Crystal & Symmetry & Functional & Excess of the least direct gap over the band gap by DD-r2SCANH [eV] \\
\hline
trigonal ZnGeTeO6 & P312 & DD-r2SCANH with spin-orbit coupling & 0.13 \\
InSi2P & P21 & DD-r2SCANH with spin-orbit coupling & 0.12 \\
tetragonal AlBP2 & I-42d & DD-r2SCANH & 0.00 \\
tetragonal AgGaAl2Sb2Te2 & P-4m2 & DD-r2SCANH with spin-orbit coupling & 0.00 \\